DFT results

At the LDA level, tetragonal K4TeSe (P4/mmm, #123) shows a ΔH_mix relative to K2Te (Fm-3m) and K2Se (Fm-3m) of 7.930 meV atom⁻¹.